## tetragonal ordered KTa$_{0.5}$Nb$_{0.5}$O$_{3}$ (P4/mmm)
DFT-PBEsol results
volume per atom: 12.6 Å³/atom